We ran r2SCAN+rVV10 on initially bare tetragonal SrTiO3(001), TiO2-ended, after adsorbing 14.9 HF per nm² (1.21 nm² cell) (remark: a rebuilt layer, which a real surface needn't reach) and found that its ΔV_vac relative to the unmodified surface, referenced to the bulk-like potential in the slab interior is 0.26 eV.